Computed values

We ran DFT (r2SCAN) on RbCu₄Se₃ (P4/mmm, tetragonal) and found that its permittivity at 633 nm (ε1) is 5.3 and its permittivity at 633 nm (ε2) is 1.9. When ZnGa₇Al₄ (P1̄, triclinic) is calculated with DFT (r2SCAN), the permittivity at 633 nm (ε1) is -63 and the permittivity at 633 nm (ε2) is 19. We ran DFT (r2SCAN) on Sc₄AuCBi (Cmcm, orthorhombic) and found that its permittivity at 633 nm (ε1) is 9.4 and its permittivity at 633 nm (ε2) is 12. We ran DFT (r2SCAN) on BaPdSn₃ (I4mm, tetragonal) and found that its permittivity at 633 nm (ε1) is 1.1 and its permittivity at 633 nm (ε2) is 22.